Simulation summary

RPBE on r2SCAN geometries gives Ni-site W in amorphous Ni₅₀Zr₅₀ (mean over sites) (remark: the same calculation in r2SCAN missed its lab check; a learned potential made the glass; only 1 site gave a value; sites were chosen for an easy hop of the host's atom) a difference in vacancy-mediated diffusion activation energy from Ni self-diffusion, taken as barrier difference less vacancy binding energy of 0.27 eV.